Computed values

Within HSE, PbGa2O4 (Ama2) is found to have a calculated least direct gap of 4.80 eV. LiCaSb (Pnma) was studied in r²SCAN, where its calculated least direct gap equals 1.01 eV. Within HSE, Sr3LaNb3O12 (R3) is found to have a calculated least direct gap of 4.88 eV and a calculated band gap with spin-orbit coupling of 4.72 eV. Within HSE, CoSeI (Pmmn) is found to have a calculated least direct gap of 0.70 eV.